Simulation summary

With MS2, we obtain for Sn2Cd2As2PSb (C2, monoclinic) (remark: doubtful: it includes the strain energy of another functional's geometry) a formation energy referenced to the C2 phases of Cd2Sn2As3Sb and Cd2Sn2P3Sb of -2.212 meV per atom. With HSE12, we obtain for Sn2Cd2AsP2Sb (C2, monoclinic) (remark: doubtful: it includes the strain energy of another functional's geometry) a formation energy referenced to the C2 phases of Cd2Sn2As3Sb and Cd2Sn2P3Sb of 5.915 meV per atom.